Q: What does r²SCAN give for Pt2Ni3B2 in C2/m (at 1.5 GPa)?
A: The lattice constant a is 8.005 Å, the lattice constant b is 3.019 Å, the lattice constant c is 6.534 Å, the density is 13.38 g/cm³, the mean distance to the nearest neighbour is 2.093 Å and the shortest distance from Pt to its first shell of neighbours is 2.217 Å.